First-principles data

According to DFT-r2SCAN, TiSi$_{2}$ (Fddd, No. 70) (C54 cell with b < a < c, fully relaxed shear deformation in the (011)[0$\bar{1}$1] slip system) has a minimum acoustic wave modulus ρv_min² (21% shear strain) of 4.5 GPa. According to HSE06 on r2SCAN geometries, an O atom (bonded to 3 In and 1 Ga; to 2 In and 1 Ga without the defect; 3.62 Å from the defect) at an O vacancy (charge 0; the missing O was bonded to 2 Ga and 1 Zn; nearest metals Zn at 1.4 Å, Ga at 1.6 Å, Ga at 2.6 Å, Ga at 3.2 Å and Zn at 3.5 Å) in amorphous InGaZnO4 (cooled at 3 K/ps) (remark: such values missed their lab check; a learned potential made the glass) has an electric quadrupole coupling constant C_Q of the O-17 nucleus of 3.95 MHz. At the r2SCAN+rVV10 level, a single Sb adatom on free-standing graphene containing a reconstructed V2(555-777) divacancy (remark: this method missed its lab check) shows a binding strength at the deepest site, measured from the isolated atom (positive if bound) of 0.81 eV, a saddle-point energy for permeation relative to the free atom of 5.20 eV, a most favourable site energy per Sb atom relative to bulk Sb of 1.99 eV, a formation energy of the pass-through transition state, referenced to bulk Sb of 7.99 eV, an energy at the most stable site relative to an adatom on the pristine sheet of -0.64 eV and an E$_{TS}$ for penetration vs. adatom on the pristine sheet of 5.36 eV. According to RPBE, Si on Ta's site paired with one Ta vacancy in Ta2Si (I4/mcm) (remark: the same calculation in r2SCAN missed its lab check on diffusion in compounds; a lower path may exist) has a migration barrier in the basal plane of 3.54 eV, an activation enthalpy of diffusion perpendicular to c, ΔH$_{f}$ + ΔH$_{m}$, at stoichiometry and 300 °C of 7.70 eV, an E$_{m}$ (⊥ c) from the lowest metastable minimum on the path of 2.97 eV, a migration barrier along c of 3.18 eV, an activation energy for diffusion along c (formation + migration), stoichiometric crystal at 300 °C of 7.34 eV and a migration barrier along the c axis relative to the lowest metastable state on the path of 2.75 eV. At the HSE06 ΔSCF on r2SCAN+rVV10 geometries level, a C atom (bonded to 3 H and C) of intact adsorbed EtOH on bare GaN(10-10) (coverage 1.01 per nm²) (remark: its lab check passed, but had no case like this; at best metastable, as a reacted form is lower) shows a C 1s binding energy (referenced to the vacuum level of the adsorbate-free surface, calibrated to one measured line) of 290.06 eV. According to CCSD(T)//ωB97X-D3(BJ), the reaction VOF(g) → VF(g) + O(g) (remark: not checked against measurements; some of this molecule's thresholds have a large triples correction) has a bond strength (BDE, 0 K) of 6.67 eV. At the rev-vdW-DF2 level, the reaction CCCHCHCHCC* + O* → CCCHCCHCC* + OH* on Ru(10-15) (remark: this method missed its lab check) shows an activation energy relative to the separately adsorbed reactants of 1.46 eV. At the B2GP-PLYP-D3(BJ)//ωB97X-D3(BJ) level, the gas-phase dissociative ionization e⁻ + Ga(NEt2) → Ga⁺ + NEt2 + 2 e⁻ (remark: not checked against measurements) shows a reaction threshold energy from thermochemistry at 0 K of 9.14 eV. At the DFT-HSE06 level, Sb on Ge's site in α-GeSe (Pnma) shows a nearest-neighbor Sb-Se distance (charge state +1) of 2.61 Å, an off-center displacement of Sb (charge state +1) of 0.03 Å, a nearest-neighbor Sb-Se distance (charge state -1) of 2.61 Å and an off-center displacement of Sb (charge state -1) of 0.94 Å. According to r2SCAN+rVV10, polar o-Hf$_{0.5}$Zr$_{0.5}$O$_{2}$ co-doped on the cation sublattice with Sc (6.25%) and Ta (6.25%) (zero stress, one Hf$_{14}$Zr$_{14}$Sc$_{2}$Ta$_{2}$O$_{64}$ SQS supercell, coherent switching, oxygen moving across the cation planes, Pbcm pathway) has a saddle-point volume per cation site of 32.48 Å^3 and a calculated band-gap energy (at the transition state) of 4.22 eV. At the PBE0-D3(BJ)//ωB97X-D3(BJ) level, the reaction CF$_{3}$COF(g) → CF$_{3}$(g) + FCO(g) (parent molecule: trifluoroacetyl fluoride) (remark: not checked against measurements) shows a bond strength (BDE, 0 K) of 3.69 eV. At the r2SCAN on r2SCAN+rVV10 geometries level, intact adsorbed benzotriazole on (101) face of alpha-cristobalite SiO$_{2}$ carrying 4.9 hydroxyls per square nanometre as single silanols (θ = 0.61 nm⁻²) shows a ΔVL on adsorption with respect to the adsorbate-free substrate of -0.35 eV. At the DFT-HSE06 level, Cl substituting for C in 4H-SiC (at the h site of C, total magnetic moment 0 μ_B for q = +1 and 1 μ_B for q = 0) (remark: the spin is unsure) shows a trap level E$_{t}$ − E$_{v}$ (+1/0) of 2.52 eV and a trap depth E$_{c}$ − E$_{t}$ (+1/0) of 0.62 eV. At the CCSD(T)//ωB97X-D3(BJ) level, the gas-phase dissociative electron attachment e⁻ + GeCl(NMe2) → Ge(NMe2)⁻ + Cl (remark: not checked against measurements; a ground state's spin is unsure) shows a reaction threshold energy from thermochemistry at 0 K of 3.84 eV. According to ωB97M-V/SMD//B3LYP-D4, the aqueous cleavage of the As-O bond of As(OH)2-OAs(OH)2 (a cluster model of the native oxide of a III-V compound of As) by acid hydrolysis with H3O⁺ (3 further explicit waters, etchant at 1 mol/L, associative path) (remark: this method missed its lab check; probably too high, as the hydronium must stay beside the bond) has a gas-phase electronic contribution to ΔG‡ at 25 °C of -52.8 kJ/mol, an implicit-solvent correction to the activation free energy at 25 °C of 43.7 kJ/mol, a zero-point energy contribution to the Gibbs free energy of activation at 25 °C of 11.6 kJ/mol, a thermal enthalpy contribution to the Gibbs free energy of activation at 25 °C of -0.9 kJ/mol and an entropic component of the activation free energy (−TΔS, 25 °C) of 56.2 kJ/mol. According to r2SCAN+rVV10 on rescaled rev-vdW-DF2 geometries, N substituting for one Ir atom at a depth of 0.3 Å in Al/Ir-terminated IrAl(110) (N displaced from the lattice site after relaxation) (remark: the same calculation in rev-vdW-DF2 missed its lab check on pure metals) has a substitutional incorporation energy (N source: gaseous NH$_{3}$ minus 3/2 H$_{2}$, Ir sink: crystalline Ir) of 3.19 eV and an impurity segregation energy, E(this site) − E(same site type 4.4 Å deep) of -0.95 eV. According to DFT-HSE06, Mo on Al's site in a stack of amorphous Al2O3 between Mo(110) electrodes (9.0 Å from the electrode's outer plane at interface 1, in the amorphous Al2O3, at a site bonded to 4 O, 8.9×10¹³ per cm²) (remark: one site in one model; includes a wider rearrangement of the stack; a lone defect's would differ; a hybrid's energy for a metal is a doubtful reference; not checked against measurements) has a formation energy at the electrode's Fermi level (against bcc Mo and fcc Al) of 4.56 eV. According to DFT-r2SCAN, Si (Fd-3m) (in shear on (111) along [-1-12], other stresses relaxed) has a relative change in shear-plane spacing at 1.4% shear strain of 0.0 %, a relative change in shear-plane spacing at 3.5% shear strain of 0.0 %, a relative change in shear-plane spacing at 7% shear strain of 0.1 %, a relative change in shear-plane spacing at 10.5% shear strain of 0.3 %, a relative change in shear-plane spacing at 14% shear strain of 0.6 % and a relative change in shear-plane spacing at 17.5% shear strain of 0.8 %. At the optB86b-vdW level, a parallel bilayer of H-MoTe2 midway between AbA BcB and AbA CaC stacking (stacking listed bottom to top, anions in uppercase) (remark: not checked against measurements; sensitive to the choice of valence shells) shows an energy measured from that of the AbA BcB registry of 22.09 meV per unit cell and an interlayer separation measured between the facing planes of atoms of 3.596 Å. At the ωB97M-V//ωB97X-D3(BJ) level, the TaF$_{2}$Cl$_{2}$ + Cl⁻ channel of DEA to gaseous TaF$_{2}$Cl$_{3}$ (remark: not checked against measurements) shows a reaction threshold energy from thermochemistry at 0 K of 0.35 eV. According to DD-r2SCAN, a Zr monovacancy in ordered Hf$_{0.5}$Zr$_{0.5}$O$_{2}$ (Pc, No. 7) (M$_{tot}$ = 1 μ_B at q = -1, M$_{tot}$ = 0 μ_B at q = -2) (remark: the host also self-traps holes; such values missed their lab check) has a vertical emission energy for radiative hole capture at charge state -2 of 0.66 eV and an E$_{abs}$ for hole photoemission to the valence band from q = -1 (vertical) of 3.83 eV. At the r2SCAN+rVV10 level, the reaction Si-N + H2O → Si-OH + H-N of one molecule with one Si-N bond in amorphous SiOCN with 11% H (modelled as Si40O40N18C10H14) (at one 1.72 Å bond picked as typical, with the attacked Si bonded to 2 O and 2 N, and the leaving N to 3 Si at angles of 122° and 127° to the bond) (remark: barely checked against measurements; the glass is a bond-switching model; probably about 0.2 eV too low, to judge by coupled cluster on molecules; the attacked bond doesn't fully break) shows a transition-state energy relative to the gas-phase molecule and pristine glass of 1.27 eV and an activation energy E$_{a}$ from the lowest-energy pre-reaction state at the bond of 1.67 eV. At the detailed balance with unit sticking on optB88-vdW//rev-vdW-DF2 level, Mo(CO)6/Mo(110) (remark: the same calculation in rev-vdW-DF2 missed its lab check on binding energies) shows a log10 of the desorption rate constant in s⁻¹ at 200 °C of -27.9, a log10 of the desorption rate constant in s⁻¹ at 300 °C of -19.6 and a log10 of the desorption rate constant in s⁻¹ at 400 °C of -13.8. According to ωB97M-V/SMD//B3LYP-D4, the aqueous cleavage of the Si-Ge bond of SiF3-GeH3 (a cluster model of SiGe) by HF2⁻ (3 further explicit waters, etchant at 1 mol/L, associative path) (remark: this method missed its lab check) has a relative Gibbs energy of IM3 at 25 °C (bond broken, new group bound to the center, separated reactants = 0) of -4.3 kJ/mol and a Gibbs free energy of the fourth transition state (2 H transfers) relative to the separated reactants at 25 °C of 0.3 kJ/mol. According to harmonic transition-state theory on optB88-vdW//rev-vdW-DF2, the reaction Mo((CH3)3CN)2(N(CH3)2)(NH2)* → Mo((CH3)3CN)2(N(CH3)2)* + NH2* on Mo/N-terminated β-Mo2N(001) (remark: the same calculation in rev-vdW-DF2 missed its lab check on barriers; the program warned about an electronic state) has a decadic logarithm of the forward rate coefficient in s⁻¹ at 200 °C of 3.1, a decadic logarithm of the forward rate coefficient in s⁻¹ at 300 °C of 4.9, a decadic logarithm of the forward rate coefficient in s⁻¹ at 400 °C of 6.2 and a log10 of the reverse rate constant in s⁻¹ at 300 °C, per site at unit coverages of 9.4. According to r2SCAN-D4//ωB97X-D3(BJ), the gas-phase abstraction MoO2F2 + CH3 → MoO2F + CH3F (remark: the same calculation in ωB97M-V missed its lab check on activation energies; the saddle lies below the separated products) has an enthalpy of activation at 298 K (doublet pathway, from separated reactants) of 85.6 kJ/mol. At the RPBE//r2SCAN+rVV10 level, the etch step (*Si)Si(OH)3 + H2O(g) → *SiH + Si(OH)4(g) (H2O breaking the last Si-Si back bond; once the site has reacted with 2 H2O) on Si0.5Ge0.5(100)-(2×1), with one H on each dimer atom (at the Si that starts bonded to O at 1.63, O at 1.64, O at 1.65 and Si at 2.36 Å, whose 2.36 Å bond breaks, 1.22 nm² cell) (remark: not checked against measurements; may include the relief of strain in an etched pit; one random arrangement of the alloy) shows a ΔE (separated reactants → separated products) of -1.70 eV, a ΔE$_{rxn}$ from isolated reactants to adsorbed products (before desorption) of -1.43 eV and a desorption energy of the gas-phase product of -0.27 eV. At the B2GP-PLYP-D3(BJ)//ωB97X-D3(BJ) level, the gas-phase dissociative ionization e⁻ + Sn(CH2SiMe3)Cl3 → Sn(CH2SiMe3)Cl2 + Cl⁺ + 2 e⁻ (remark: not checked against measurements) shows a reaction threshold energy from thermochemistry at 0 K of 16.60 eV. At the RPBE level, the ZrN (B1) Σ3(11$\bar{1}$)/($\bar{1}$$\bar{1}$5)[1$\bar{1}$0] ATGB (remark: not checked against measurements; a lower structure may exist) shows a GBE (grain boundary energy) of 1.861 J/m². At the r2SCAN ΔSCF on r2SCAN+rVV10 geometries level, a Mo atom (in C5MoO5; bonded to 5 C, and to 2 Si and Co of the surface) of reacted Mo(CO)6 (split into C5MoO5 (on Co and Si) and CO (on Co)) on adsorbate-free (111) surface of CoSi$_{2}$ with Si/Co/Si as its top three atomic layers (θ = 0.91 nm⁻²) (remark: its lab check passed, but had no case like this; its calibration, in a metal, may not carry over; other products may be lower; less sure for a transition metal in a compound) shows an E$_{B}$(Mo 3d5/2) (E$_{F}$ = 0, calibrated to one experimental line) of 228.06 eV. According to PBEsol on rescaled r2SCAN geometries, a free-standing 1.84 nm thick (010) film of NiSi (Pnma) (11 atomic layers, with 3.5 N atoms/nm² adsorbed in an ordered layer on the top face) has a density of states at the Fermi energy per conductor atom of 0.299 states/(eV atom). According to ωB97M-V/SMD//B3LYP-D4, the aqueous cleavage of the Ge-H bond of GeH(GeH3)2-H (a cluster model of germanium) by HF2⁻ (2 further explicit waters, etchant at 1 mol/L, direct path with no adduct) (remark: this method missed its lab check; ωB97M-V's barriers for Ge and SiGe are far above those from measured etch rates) has a gas-phase electronic contribution to ΔG‡ at 25 °C of 55.0 kJ/mol, an implicit-solvent correction to the activation free energy at 25 °C of 36.4 kJ/mol, a zero-point energy contribution to the Gibbs free energy of activation at 25 °C of -3.4 kJ/mol, a thermal enthalpy contribution to the Gibbs free energy of activation at 25 °C of 5.4 kJ/mol and an entropic component of the activation free energy (−TΔS, 25 °C) of 39.6 kJ/mol.